| formula | space group | case | functional | remark | result |
|---|---|---|---|---|---|
| Ta₃NbRu₅Co | Cm | - | DFT-HSE06 | doubtful: it includes the strain energy of another functional's geometry | energy of mixing from Nb4Ru5Co and Ta4Ru5Co in the C2/m structure 1.899 meV/atom |
| Co₃NiSi₂ | Pmn2₁ | neutral Ni on the Si site (next to 8 Co and 2 Ni), 24-atom host supercell, chemical potentials taken from the elemental phases | SOGGA | doubtful: it includes the strain energy of another functional's geometry | formation energy 2.6 eV |
| Cu₂C₃S₃ | P1̄ | substitutional Rh impurity at the S site (site 1 of 3), 1 out of 12 | HISS | - | density of states within about 0.4 eV of the Fermi level 0.181 states/eV per atom |
| VPO₅ | P4/nmm | two-dimensional structure, number of layers: 2 | HSE06+D3 | - | mean electron effective mass 1.98 m_e |
| Mg₃Cd₂ZnS₆ | P3m1 | substitutional Ga impurity at the Zn site, 1 out of 4 | DFT-r2SCAN | doubtful: the moment doesn't fit the electron count, so bands are partly filled on this k-mesh | net spin moment of the cell 0.778 μB; largest spin moment on one atom 0.183 μB |
| Y3TaO7 | Cmcm | Mo substituting for Ta, 1 in 4 | DFT-PBEsol | - | net spin moment of the cell 1 μB; largest spin moment on one atom 0.561 μB |
| TiMoS₄ | Cm | - | DFT (LDA) | - | density of states within about 0.4 eV of the Fermi level 0.399 states/eV per atom |
| IrPt₃ (311) | Pm3̄m | film thickness 11.7 Å | r²SCAN+D3(BJ) | - | surface energy 2.7 J/m2 |
| Ca2LaAu2 | P4/mbm | (101) surface, 7.6 Å film | r²SCAN+SOC | doubtful: it includes the strain energy of another functional's geometry | surface energy 0.9 J/m2 |
| Ga2SiSe | I-42d | - | DFT-HSE06 | - | shear modulus (Hill average) 37.87 GPa; Young's modulus (Hill average) 94.33 GPa; elastic constant C11 94.04 GPa; elastic constant C12 45.51 GPa; elastic constant C13 43.46 GPa; elastic constant C33 103.5 GPa |
| Cr₂Ti₄TaNbN₈ | C2/m | - | DFT-PBEsol | - | formation energy -1.4 eV/atom |
| pseudowollastonite-type SrSiO₃ | - | substitutional Nb impurity at the Si site (site 2 of 2), 1 out of 6 | DFT-PBEsol | - | net spin moment of the cell 1 μB |
| Ir₃Rh₃Al₈ | Pm | - | PET-MAD-S 1.6 (machine-learned potential) | - | transverse speed of sound in a polycrystal 2.860 km/s; elastic Debye temperature 388.2 K |
| RbAgI₂ | I4̄m2 | neutral interstitial Ag, 36 atoms/cell | DFT-r2SCAN | - | largest shift of a host atom 0.302 Å |
| Cs₂PdI₂Cl₄ | I4/mmm | substitutional Sr impurity at the Cs site, 1 out of 8 | GAM | doubtful: it includes the strain energy of another functional's geometry | substitution energy -0.7 eV |
| AuGaTe₂ | P1 | substitutional I impurity at the Te site (site 1 of 4), 1 out of 12 | rVV10 | doubtful | substitution energy -0.4 eV |
| Y₄AsTe₃ | Cmmm | neutral N interstitial, 32 atoms/cell | optB88-vdW | - | density of states within about 0.4 eV of the Fermi level 0.399 states/eV per atom |
| Sn₅Ge₃Si₄ | Pm | neutral vacancy on the Sn sublattice (site 2 of 5), 24 atoms/cell | DFT-PBEsol | - | density of states within about 0.4 eV of the Fermi level 0.271 states/eV per atom |
| ScSeS (100) | P2₁ | film thickness 3.7 Å | DFT-PBEsol | doubtful: the cell's symmetry or starting geometry may have kept it from a lower structure | work function 4.5 eV |
| ScGeNbO6 | P42nm | - | r²SCAN+SOC | - | calculated widest gap near the Fermi level 2.545 eV; calculated gap between filled and empty levels 2.545 eV |
| VPdTe₄ | Cm | two-dimensional structure, 1L | DFT-PBEsol | - | net magnetic moment 0.0 μB/atom |
| XA-type Mn₂CoGa (110) | - | film thickness 6.0 Å | N12 | doubtful | density of states within about 0.2 eV of the Fermi level 1.134 states/eV per atom; spin polarisation near the Fermi level 3.97 %; largest spin moment on one atom 3.024 μB |
| HfTa₂Ge₂ (101) | P4/mbm | film thickness 12.5 Å | vdW-DF3-opt1 | - | density of states within about 0.2 eV of the Fermi level 0.480 states/eV per atom |
| Nb₆WC₂N₅ | P1 | neutral vacancy on the N sublattice (site 3 of 5), 28 atoms/cell | DFT-PBEsol | - | density of states within about 0.4 eV of the Fermi level 0.295 states/eV per atom |
| NaO₂Br (010) | P2₁/c | film thickness 17.0 Å | WC | - | electron affinity 2.2 eV |
| Au₄In₂Sb | P2₁/m | neutral In on the Au site (10-fold site), 28 atoms/cell | SG4 | - | density of states within about 0.4 eV of the Fermi level 0.407 states/eV per atom |
| ScTeI | - | S substituting for Te in a sheet, 1 in 12 | DFT (LDA) | doubtful | electron affinity 4.7 eV |
| Sn₅Ge₂Si₃ | Imm2 | - | DFT-PBEsol | - | density of states within about 0.4 eV of the Fermi level 0.138 states/eV per atom |
| Y₂RuCo (110) | Fm3̄m | film thickness 11.8 Å | DFT-HSE06 | - | net magnetic moment 0.4 μB/atom |
| Hf6TiC7 | R-3m | neutral C vacancy (site 1 of 4), 42-atom cell, from the pure elements | PET-OMat-S (machine-learned potential) | - | formation energy 0.5 eV |
| Y₃NiIn₅ (101̄0) | P6̄2m | film thickness 19.1 Å | HSEsol | - | density of states within about 0.2 eV of the Fermi level 0.371 states/eV per atom |
| CoCuAl2 | Fm-3m | neutral Al-on-Cu antisite, 32-atom cell, from the pure elements | DFT-PBEsol | doubtful | formation energy 0.7 eV |